- full-Heusler Ni2MnGe: r2SCAN+rVV10 formation energy per atom -0.30 eV/atom
- orthorhombic Li4CuNBr2 (#71): DFT-r2SCAN formation energy per atom -1.04 eV/atom